DFT results

With SOGGA, we obtain for a (10-10)-oriented surface of PdNi3 (space group R-3m) (5.2 Å thick) a work function of 4.78 eV. Calculations on a (100)-oriented surface of AgIn4 (space group I4/m) (10.3 Å thick) with GGA-PBEsol yield a work function of 4.06 eV. Calculations on a sheet of WMo2O8 (space group P-3m1) (1 layer) with MS1 yield a work function of 5.83 eV. With GGA-PBEsol, we obtain for a (11-20)-oriented surface of ScHfN2 (space group R-3m) (9.5 Å thick) a work function of 2.81 eV. Calculations on a (101)-oriented surface of Mn2NiAl3 (space group P4/mmm) (8.0 Å thick) with HSE yield a work function of 4.00 eV. Calculations on a (11-20)-oriented surface of ScZr2Rh4Zn (space group R-3m) (11.2 Å thick) with BEEF-vdW yield a work function of 4.29 eV. With r²SCAN, we obtain for Li substituting for Pt in a sheet of PtTeSe4 (12.5% Li) a work function of 5.39 eV. Calculations on a (10-11)-oriented surface of LaY4Al2 (space group R-3m) (13.5 Å thick) with GGA-PBEsol yield a work function of 3.09 eV. With GGA-PBEsol, we obtain for a (110)-oriented surface of Ba3Au (space group Cmcm) (12.6 Å thick) a work function of 2.45 eV. Calculations on a (111) slab of WMo (ca. 7 Å thick, outermost tungsten exchanged for ruthenium) with HISS yield a work function of 4.61 eV. With r²SCAN, we obtain for a (110) film of IrPtGe4 (about 8 Å thick, with Ru for the outermost Ir) a work function of 4.72 eV. With GGA-PBEsol, we obtain for a (110)-oriented surface of Y4CTe2 (space group C2/m) (10.9 Å thick) a work function of 2.61 eV. With optPBE-vdW, we obtain for the (110) surface of ZrTa4C5 (space group I4/mmm) (9.0 Å film) a work function of 3.62 eV. Measurements on Ta0.8Zr0.2C (alloy) find a work function of 4.01 eV (polycrystal, 1800 K, effective work function for A = 120 A/cm2/K2, vacuum hot-pressed, thermionic emission). With GGA-PBEsol, we obtain for the (100) surface of BaIr2Sn2 (space group P4/nmm) (6.8 Å film) a work function of 3.57 eV. Calculations on a (11-20)-oriented surface of BaGeAs (space group P-6m2) (18.3 Å thick) with GGA-PBEsol yield a work function of 3.26 eV. With GAM, we obtain for a (010)-oriented surface of RuRh2Co2Al5 (space group Cm) (4.1 Å thick) a work function of 4.55 eV. Calculations on a (110)-oriented surface of HfZrCSi (space group P4/mmm) (7.5 Å thick) with r2SCAN+SOC (remark: doubtful) yield a work function of 4.68 eV. With optPBE-vdW, we obtain for a (001)-oriented surface of NiNbO4 (space group C2/m) (12.2 Å thick) (remark: doubtful) a work function of 6.38 eV. With GGA-PBEsol, we obtain for the (100) surface of Zr4RhGa (space group I422) (16.6 Å film) a work function of 3.45 eV. With optB88-vdW, we obtain for the (0001) surface of Nb2W5 (space group R-3m) (19.3 Å film) a work function of 4.44 eV. With r²SCAN, we obtain for a (10-10)-oriented surface of MgIrGe (space group P-62m) (17.1 Å thick) a work function of 4.17 eV. With r2SCAN+D3(BJ), we obtain for a (100)-oriented surface of Sc4CS3 (space group I4/mmm) (7.6 Å thick) a work function of 2.81 eV. Calculations on a (010)-oriented surface of TaSiC2 (space group Cm) (4.9 Å thick) with SOGGA yield a work function of 4.51 eV. With r²SCAN, we obtain for a (010) slab of Ti4In (~8 Å thick ({001} of the parent tetragonal lattice)) (remark: doubtful: the cells may be in different spin or electronic states, so their differences needn't come from the stated change) a work function of 3.80 eV. With GGA-PBEsol, we obtain for a (001)-oriented surface of SrZn (space group Pnma) (6.2 Å thick) a work function of 2.78 eV. With HSE12, we obtain for a (100) slab of FeRh2Ge (ca. 8 Å thick, in the ordered crystal's own setting, outermost Fe sites occupied by Co) (remark: doubtful) a work function of 4.55 eV. With HSEsol, we obtain for a (110)-oriented surface of TaRhAl2 (space group P4/mmm) (8.3 Å thick) a work function of 4.41 eV. With r²SCAN, we obtain for a (100)-oriented surface of BaSr3Pd (space group I4mm) (6.0 Å thick) a work function of 2.40 eV. With HSE12s, we obtain for a (10-10)-oriented surface of ZrPtSi (space group P63mc) (3.6 Å thick) a work function of 4.68 eV. With LDA, we obtain for the (110) surface of Sc4TiIr5 (space group P4/mmm) (6.5 Å film) a work function of 4.12 eV. Calculations on the (100) surface of Pt4Si (space group P4/nmm) (7.9 Å film) with LDA yield a work function of 5.60 eV. With LDA, we obtain for a (0001) slab of Ti2W3 (~9 Å slab cut parallel to {111} of the cubic parent structure, with Ge occupying the outermost Ti sites) a work function of 5.17 eV.